First-principles data

- HfZr2Rh6Ga3 (Immm, orthorhombic): r²SCAN density of states N(E) averaged over approximately E_F ± 0.4 eV 0.290 states/eV per atom
- TaSn3S4Se4 (P3m1, trigonal): LDA density of states N(E) averaged over approximately E_F ± 0.4 eV 0.478 states/eV per atom